Calculated properties

AlH(CH3) adsorbed on Al/Ni-terminated NiAl(110) precovered with 2.4 dmap per nm², 1.64 nm² cell, dmap: 1-dimethylamino-2-propoxide
functional: rev-vdW-DF2
remark: the layer has a lower arrangement that the search missed
q_Bader(ads): 0.83 e
work function change upon adsorption, ΔΦ: 0.15 eV
highest-frequency harmonic mode of the adsorbate: 3007 cm^-1

SiH4 adsorbed on Ni/Si-terminated NiSi(111) precovered with 1.7 CH2CHCH2 per nm², 1.16 nm² cell
functional: rev-vdW-DF2
remark: it may split as it lands
q_Bader(ads): -0.05 e
work function change upon adsorption, ΔΦ: 0.05 eV
highest-frequency harmonic mode of the adsorbate: 2096 cm^-1

Pt(CH2CHCH2)2 adsorbed on Si-terminated PtSi(011) (axes b < a < c) with 17.7 Pt per nm² adsorbed beforehand, lateral cell area: 1.58 nm²
functional: rev-vdW-DF2
remark: the surface itself rearranges
q_Bader(ads): 0.16 e
work function change upon adsorption, ΔΦ: -0.92 eV
highest-frequency harmonic mode of the adsorbate: 3069 cm^-1

CH3CH2C(ads) on Mo5Si3(110) with Si termination
functional: rev-vdW-DF2
q_Bader(ads): -1.06 e
ΔΦ upon adsorption (1 adsorbate per 1.01 nm²): -0.22 eV
highest-frequency harmonic mode of the adsorbate: 3010 cm^-1

ZrCp(NMe2)3 adsorbed on the bare Pd(111) surface, 0.95 intact molecules per nm²
functional: r²SCAN+rVV10
total Bader charge summed over the adsorbate atoms, net of nuclear charge: 0.37 e
adsorption-induced work function change: -1.97 eV

BCl3 adsorbed on bare 4H-SiC(11-20), 0.93 intact molecules per nm²
functional: r²SCAN+rVV10
remark: at best metastable, as a reacted form is lower in r2SCAN+rVV10
total Bader charge summed over the adsorbate atoms, net of nuclear charge: -0.16 e
vacuum level shift ΔE_vac due to adsorption: -0.02 eV

adsorbed SiH2I on the Si-terminated (10-12) surface of TaSi2 at a preadsorbed Si coverage of 11.8 atoms nm⁻², lateral cell area: 1.53 nm²
functional: rev-vdW-DF2
q_Bader(ads): 0.01 e
work function change upon adsorption, ΔΦ: -0.22 eV
highest-frequency harmonic mode of the adsorbate: 2164 cm^-1

HBr on a 2×2 GaAs(100) surface terminated in As dimers, one H per dimer, 0.78 intact molecules per nm²
functional: r²SCAN+rVV10
total Bader charge summed over the adsorbate atoms, net of nuclear charge: -0.08 e
vacuum level shift ΔE_vac due to adsorption: 0.14 eV

SiH3CH3 adsorbate on the Si termination of CoSi2(111) with an existing CO adlayer (3.6 CO nm⁻²), lateral cell area: 1.12 nm²
functional: rev-vdW-DF2
q_Bader(ads): 0.00 e
work function change upon adsorption, ΔΦ: -0.19 eV
highest-frequency harmonic mode of the adsorbate: 3030 cm^-1

Si3H8 adsorbed on Si-terminated IrSi(011) (axes b < a < c) precovered with 2.5 CH2CHCH2 per nm², 1.57 nm² cell
functional: rev-vdW-DF2
remark: it may split as it lands
q_Bader(ads): -0.01 e
work function change upon adsorption, ΔΦ: 0.10 eV
highest-frequency harmonic mode of the adsorbate: 2154 cm^-1

CCHCH2CHCCH2CH2CO_ads on platinum (111)
functional: rev-vdW-DF2
q_Bader(ads): -0.18 e
ΔΦ upon adsorption (1 adsorbate per 1.29 nm²): -1.09 eV
highest-frequency harmonic mode of the adsorbate: 3025 cm^-1

CoCp2 adsorbed on bare rutile TiO2(110), 0.87 intact molecules per nm²
functional: r²SCAN+rVV10
remark: the gap nearly closes, so it's sensitive to the cell and method
total Bader charge summed over the adsorbate atoms, net of nuclear charge: 0.68 e
vacuum level shift ΔE_vac due to adsorption: -2.54 eV
magnitude of the net Hirshfeld spin moment on the adsorbate: 0.23 Bohr magnetons